{"formula": "Mg₃GaAlN₄", "sg": "Cc", "case": "neutral gallium-on-aluminum antisite, simulation box of 36 atoms", "xc": "r2SCAN0", "theoretical largest eigenvalue gap in the neighborhood of the Fermi level [eV]": 4.304, "theoretical energy of the lowest unoccupied state relative to the highest occupied state [eV]": 4.304}
{"formula": "LaFe₂Si", "sg": "R3m", "case": "(112̄0) surface plane, film thickness 5.9 Å", "xc": "HSE12s", "remark": "doubtful", "WF [eV]": 3.57}